Computed values

L11 PtPd [R-3m], -1% biaxial strain in the (0001) plane by EAM (force field) → strain energy 3.517 meV atom⁻¹, average in-plane stress (tensile positive) -3.878 GPa
Sb2Se2Te [R-3m], +2% biaxial strain parallel to (0001) by PBE+D3 → strain energy 5.724 meV atom⁻¹, average in-plane stress (tensile positive) 1.488 GPa
Nb2Mo2S5Se3 [P3m1], +2.4% biaxial strain in the (0001) plane, other dimensions held by r2SCAN+D3(BJ) → strain energy 16.03 meV atom⁻¹, average in-plane stress (tensile positive) 5.440 GPa
MgN2Sn [P3m1], +1.6% biaxial strain parallel to (11-20) by MACE-MPA-0 (machine-learned potential) → strain energy 4.474 meV atom⁻¹, average in-plane stress (tensile positive) 3.094 GPa
KLaO6Ti2 [Amm2], under +1.12% shear between [100] and [001] by MACE-MPA-0 (machine-learned potential) → strain energy 0.442 meV atom⁻¹, shear stress τ 1.015 GPa
Cu15Al4 [P4/mmm], -3% biaxial strain in the (001) plane by PET-MAD-S 1.6 (machine-learned potential) → strain energy 9.106 meV atom⁻¹, average in-plane stress (tensile positive) -4.123 GPa
defect chalcopyrite CdGa2Te4 [I-4], +2.4% biaxial strain parallel to (001) by PBEsol → strain energy 3.626 meV atom⁻¹, average in-plane stress (tensile positive) 0.778 GPa
MgCd2SnO4 [Amm2], +1% uniaxial strain along [010] by MACE-MPA-0+D3(BJ) (machine-learned potential) (remark: doubtful: it relaxed to a cell whose proportions differ from the given one's by over 8%) → strain energy 0.233 meV atom⁻¹, uniaxial stress σ (positive in tension) 0.507 GPa